Calculated properties

## MgCaLi3PN4 (P21/m)
HSEsol results
magnetic moment: 0.0 μB/atom